Computed values

## O vacancy near the interface of SiO$_2$ on Si-strained Si$_{0.75}$Ge$_{0.25}$(110), 2-coordinated site (all Si) in amorphous SiO$_2$, 0.6 Å away from interface 2
HSE results
remark: one site in one model; shallow levels aren't counted
stable charge across the gap of Si0.75Ge0.25: 0.00 e